## hexagonal Ni₂PI in P6̄m2, no. 187
PBE results
lowest optical phonon at the zone centre (negative if imaginary): -33.14 cm⁻¹

## tetragonal GaZn₂LaAs in P4/nmm, no. 129
WC results
formation energy: -0.51 eV/atom